## InPt₅Si (113) surface in P4/mmm, no. 123
r2SCAN meta-GGA results
surface formation energy: 1.73 J/m2

## half-Heusler PtScSb (110) surface
r2SCAN+rVV10 results
surface formation energy: 1.57 J/m2

## RuNbSb (110) surface in F4̄3m, no. 216
r2SCAN+rVV10 results
surface formation energy: 2.23 J/m2

## half-Heusler RhZrSb (110) surface
r2SCAN+rVV10 results
surface formation energy: 1.94 J/m2

## PtCaSi (210) surface in P2₁3, no. 198
r2SCAN meta-GGA results
surface formation energy: 1.26 J/m2

## Pt₉Sc₅Si₇ (101̄1) surface in P6̄, no. 174
r2SCAN meta-GGA results
surface formation energy: 1.84 J/m2

## Pt₂ScSi (132) surface in Cmcm, no. 63
r2SCAN meta-GGA results
surface formation energy: 1.76 J/m2

## YPdSb in F-43m, (310) surface
r2SCAN+rVV10 results
surface formation energy: 1.44 J/m2

## orthorhombic platinum monosilicide (210) surface
r2SCAN meta-GGA results
surface formation energy: 1.32 J/m2

## half-Heusler lithium zinc antimonide (211) surface
r2SCAN+rVV10 results
surface formation energy: 0.68 J/m2